Task: estimate the PBEsol+DMFT result for a molybdenum-for-magnesium substitution (Mo_Mg) (site 2 of 2) in clinopyroxene magnesium metagermanate in C2/c, no. 15 (25% Mo-doped).
Answer: largest lasting magnetic moment of any d shell in the paramagnetic regime 2.806 μ_B and largest instantaneous d-electron local moment 2.948 μ_B

Q: What does HISS give for a (100)-oriented surface of monoclinic Ti₈AlSb₂ in C2/m, no. 12 (13.3 Å thick film) (remark: doubtful: it includes the strain energy of another functional's geometry)?
A: The surface energy γ is 1.45 J m⁻².

Task: estimate the MACE-MPA-0 (machine-learned potential) result for rhombohedral BaAg₂Al in R-3m, no. 166.
Answer: average volume per atom 27.5 Å³ per atom

Q: What does hybrid DFT (HSE06) give for the (10-10) surface of MgYPd4Sn2 in R-3m (6.7 Å film)?
A: The computed band gap is 0.00 eV.

Task: estimate the hybrid DFT (HSE06) result for trigonal Ga₃AlP₂Sb₂ in P3m1, no. 156.
Answer: D(E) averaged from about 0.4 eV below to about 0.4 eV above E_F 0.030 states/eV per atom

Q: What does SG4 give for the (110) surface of WRu3CoSi5 in P4mm (8.2 Å film) (remark: doubtful: it includes the strain energy of another functional's geometry)?
A: The surface energy γ is 1.83 J m⁻².

Q: What does DFT (PBEsol) give for an aluminum-for-manganese substitution (Al_Mn) (site 2 of 2) in triclinic MnBi₂S₄ in P-1, no. 2 (1 out of 4) (remark: not the ground state; doubtful: it relaxed to a cell whose proportions differ from the given one's by over 8%)?
A: The net spin magnetization integrated over the cell is 14.25 μ_B and the maximum site-projected spin moment is 4.132 μ_B.

Q: What does TM give for orthorhombic ZnHg₂Te₃ in Cmc2₁, no. 36 (remark: doubtful: it includes the strain energy of another functional's geometry)?
A: The heat of formation is -0.15 eV per atom.